AlN, (101̄0) slab, 8.1 Å film / optB86b-vdW / ionisation energy 5.8 eV; vs experiment: AlN (P63mc): ionisation energy = 9.5 eV (air-exposed epitaxial film, unchanged after sputter and anneal, synchrotron ARUPS)
Li₂AgP (P6₃/mmc), substitutional zinc on the silver site (ZnAg), 1 in 6 / DFT-PBEsol / DOS within ~0.4 eV of EF 0.102 states/eV per atom
ordered W₀.₂₅Mo₀.₇₅S₂ (Pmm2), neutral sulfur on the molybdenum site (SMo) (site 3 of 3), 24-atom cell, from the pure elements / SevenNet-0+D3(BJ) (machine-learned potential) / formation enthalpy 5.0 eV
Hf2Si2SeS (P4mm) / PET-OMAD-S (machine-learned potential) / single-crystal elastic constant C44 83.95 GPa / Poisson's ratio (Voigt–Reuss–Hill average) 0.242 / longitudinal sound velocity vl (polycrystalline) 5.224 km/s / shear sound speed (polycrystalline) 3.049 km/s / θD from elastic constants 392.1 K